DFT results

Calculations on Ru_4 on fully CH3-terminated Si(111) (one CH3 on each top Si atom) (lowest-energy structure found, unreacted with the surface) with HSE06+D3(BJ)//r2SCAN+rVV10 (remark: the same calculation in r2SCAN+rVV10 missed its lab check; may include a change of the surface itself; an atom lies within the surface; the lowest form lies wholly beneath the top layer; the flat form isn't level) yield a binding energy per atom relative to free atoms (positive = bound) of 5.48 eV and a ΔE of fission into supported clusters of size 2 and 2 of 2.72 eV.